Calculated properties

Compound	System	Functional	Remark	Result
Ga vacancy near the interface of Al2O3 on GaN(0001)	4.2 Å into the GaN from interface 2, the N face, (000-1), of GaN against Al2O3, at a site bonded to 4 N	HISS	one site in one model; the same calculation in HSE06 missed its lab check	E(0/-1) − EV, with EV of GaN 1.82 eV; E(-1/-2) − EV, with EV of GaN 2.24 eV; E(-2/-3) − EV, with EV of GaN 2.63 eV
H_i near the SiO2/GaN interface, both polar faces of GaN	5.0 Å into the GaN from interface 1, the Ga face, (0001), of GaN against SiO2, bonded to 1 N at charge +1, bonded to 3 Ga at charge -1	r2SCAN meta-GGA	one site in one model; a metastable level in HSE06; the same calculation in HSE06 missed its lab check	E(0/-1) − EV, with EV of GaN 1.38 eV